rev-vdW-DF2 gives an ordered monolayer of the phosphonic acid C4H11O3P (R-PO(OH)2 → RPO3H* + ½ H2, R = butyl) on unfunctionalized TiC(100) (4.29 molecules/nm², 2 per cell) a number of gauche defects in the tails of 0 per cell, a mean count of surface attachment bonds of 2 per molecule and an average distance from the adsorbate's O to the surface Ti atoms it is bonded to of 2.06 Å.
rev-vdW-DF2 gives an ordered monolayer of the alkyne C14H26 (R-C≡CH → RCC* + ½ H2, R = dodecyl) on bare Ni(111) surface (3.85 molecules/nm², 1 per cell) a number of gauche defects in the tails of 0 per cell, a mean count of surface attachment bonds of 5 per molecule and an average distance from the adsorbate's C to the surface Ni atoms it is bonded to of 1.93 Å.
rev-vdW-DF2 predicts that an ordered monolayer of the amine C18H39N (R-NH2 → RNH2*, R = octadecyl) on bare MgO(100) (3.25 molecules per nm², 2 per cell) has a number of gauche defects in the tails of 0 per cell, a mean count of surface attachment bonds of 1 per molecule and an average distance from the adsorbate's N to the surface Mg atoms it is bonded to of 2.25 Å.
rev-vdW-DF2 predicts that an ordered monolayer of the amine C8H19N (R-NH2 → RNH2*, R = octyl) on bare β-Ga2O3(010) (2.91 molecules per nm², 2 per cell) (remark: includes a rearrangement of the surface) has a number of gauche defects in the tails of 0 per cell, a mean count of surface attachment bonds of 1 per molecule and an average distance from the adsorbate's N to the surface Ga atoms it is bonded to of 2.03 Å.
rev-vdW-DF2 gives an ordered monolayer of the amine C8H19N (R-NH2 → RNH2*, R = octyl) on bare CoSi2(111), ending in a Si-Co-Si trilayer (5.47 molecules per nm², 2 per cell) (remark: not every molecule is bonded to the surface) a number of gauche defects in the tails of 0 per cell, a mean count of surface attachment bonds of 0.5 per molecule and a N(molecule)–Si(surface) bond length of 1.97 Å.
rev-vdW-DF2 gives an ordered monolayer of the alkyne C20H38 (R-C≡CH → RCC* + ½ H2, R = octadecyl) on bare Ir(111) (3.93 molecules per nm², 1 per cell) a number of gauche defects in the tails of 0 per cell, a mean count of surface attachment bonds of 5 per molecule and an average distance from the adsorbate's C to the surface Ir atoms it is bonded to of 2.16 Å.
rev-vdW-DF2 gives an ordered monolayer of the carboxylic acid C12H25NO2 (R-COOH → RCOO* + ½ H2, R = 11-aminoundecyl) on bare Pt(111) (5 molecules per nm², 1 per cell) a number of gauche defects in the tails of 0 per cell, a mean count of surface attachment bonds of 2 per molecule and an average distance from the adsorbate's O to the surface Pt atoms it is bonded to of 2.12 Å.
rev-vdW-DF2 gives an ordered monolayer of the sulfonic acid C8H18O3S (R-SO3H → RSO3* + ½ H2, R = octyl) on bare Al(111) surface (4.15 molecules/nm², 2 per cell) a number of gauche defects in the tails of 0 per cell, a mean count of surface attachment bonds of 2 per molecule and an average distance from the adsorbate's O to the surface Al atoms it is bonded to of 1.95 Å.
rev-vdW-DF2 gives an ordered monolayer of the carboxylic acid C12H22O2 (R-COOH → RCOO* + H*, R = undec-10-enyl, H* on a surface anion) on bare GaN(10-10) (4.06 molecules per nm², 2 per cell) a number of gauche defects in the tails of 0 per cell, a mean count of surface attachment bonds of 1.5 per molecule and an average distance from the adsorbate's O to the surface Ga atoms it is bonded to of 1.95 Å.
rev-vdW-DF2 predicts that an ordered monolayer of the carboxylic acid C12H22O2 (R-COOH → RCOO* + H*, R = undec-10-enyl, H* on a surface anion) on bare (001)-oriented monoclinic WO3 surface (1.84 molecules/nm², 1 per cell) (remark: protons moved, so the layer isn't quite the equation's product) has a number of gauche defects in the tails of 0 per cell, a mean count of surface attachment bonds of 1 per molecule and an O(molecule)–W(surface) bond length of 2.17 Å.
rev-vdW-DF2 gives an ordered monolayer of the carboxylic acid C13H23F3O2 (R-COOH → RCOO* + H*, R = 12,12,12-trifluorododecyl, H* on a surface anion) on pristine (110) surface of rutile SnO2 (3.11 molecules/nm², 2 per cell) (remark: sensitive to the slab's thickness) a number of gauche defects in the tails of 0 per cell, a mean count of surface attachment bonds of 1.5 per molecule and an average distance from the adsorbate's O to the surface Sn atoms it is bonded to of 2.16 Å.
rev-vdW-DF2 gives an ordered monolayer of the carboxylic acid C12H25NO2 (R-COOH → RCOO* + ½ H2, R = 11-aminoundecyl) on bare Mo(110) surface (4.77 molecules/nm², 1 per cell) (remark: a carboxylate has bent over, and binds through its carbon too) a number of gauche defects in the tails of 0 per cell, a mean count of surface attachment bonds of 6 per molecule, an average distance from the adsorbate's O to the surface Mo atoms it is bonded to of 2.17 Å and an average distance from the adsorbate's C to the surface Mo atoms it is bonded to of 2.46 Å.
rev-vdW-DF2 gives an ordered monolayer of the amine C18H39N (R-NH2 → RNH2*, R = octadecyl) on bare AlN(10-10) (3.24 molecules per nm², 1 per cell) (remark: protons moved, so the layer isn't quite the equation's product) a number of gauche defects in the tails of 0 per cell, a mean count of surface attachment bonds of 1 per molecule and a N(molecule)–Al(surface) bond length of 1.84 Å.
rev-vdW-DF2 gives an ordered monolayer of the carboxylic acid C13H23F3O2 (R-COOH → RCOO* + H*, R = 12,12,12-trifluorododecyl, H* on a surface anion) on clean anatase TiO2(101) surface (3.88 molecules/nm², 3 per cell) (remark: protons moved, so the layer isn't quite the equation's product) a number of gauche defects in the tails of 0 per cell, a mean count of surface attachment bonds of 1.33 per molecule and an average distance from the adsorbate's O to the surface Ti atoms it is bonded to of 2.07 Å.
rev-vdW-DF2 gives an ordered monolayer of the thiol C11H25NS (R-SH → RS* + ½ H2, R = 11-aminoundecyl) on bare Ag(111) surface (4.63 molecules/nm², 1 per cell) (remark: without the metal adatoms that real thiolates bind) a number of gauche defects in the tails of 0 per cell, a mean count of surface attachment bonds of 2 per molecule and an average distance from the adsorbate's S to the surface Ag atoms it is bonded to of 2.52 Å.
rev-vdW-DF2 gives an ordered monolayer of the thiol C12H26S (R-SH → RS* + ½ H2, R = dodecyl) on bare Cu(110) (4.46 molecules per nm², 2 per cell) (remark: without the metal adatoms that real thiolates bind) a number of gauche defects in the tails of 0 per cell, a mean count of surface attachment bonds of 2 per molecule and an average distance from the adsorbate's S to the surface Cu atoms it is bonded to of 2.27 Å.
rev-vdW-DF2 gives an ordered monolayer of the amine C12H27N (R-NH2 → RNH2*, R = dodecyl) on bare WC(0001), ending in W (5.47 molecules/nm², 2 per cell) a number of gauche defects in the tails of 0 per cell, a mean count of surface attachment bonds of 1 per molecule and an average distance from the adsorbate's N to the surface W atoms it is bonded to of 2.34 Å.
rev-vdW-DF2 gives an ordered monolayer of the amine C10H6F17N (R-NH2 → RNH2*, R = 1H,1H,2H,2H-perfluorodecyl) on bare Rh(111) (2.68 molecules per nm², 1 per cell) a number of gauche defects in the tails of 0 per cell, a mean count of surface attachment bonds of 1 per molecule and a N(molecule)–Rh(surface) bond length of 2.15 Å.
rev-vdW-DF2 predicts that an ordered monolayer of the carboxylic acid C12H25NO2 (R-COOH → RCOO* + H*, R = 11-aminoundecyl, H* on a surface anion) on bare monoclinic HfO2(-111) (2.29 molecules per nm², 1 per cell) has a number of gauche defects in the tails of 0 per cell, a mean count of surface attachment bonds of 2 per molecule and an average distance from the adsorbate's O to the surface Hf atoms it is bonded to of 2.21 Å.
rev-vdW-DF2 predicts that an ordered monolayer of the alcohol C10H5F17O (R-OH → RO* + H*, R = 1H,1H,2H,2H-perfluorodecyl, H* on a surface anion) on pristine (0001) surface of hexagonal La2O3 (2.99 molecules/nm², 2 per cell) (remark: includes a rearrangement of the surface) has a number of gauche defects in the tails of 0 per cell, a mean count of surface attachment bonds of 3.5 per molecule, an average distance from the adsorbate's O to the surface La atoms it is bonded to of 2.66 Å and a F(molecule)–La(surface) bond length of 3.03 Å.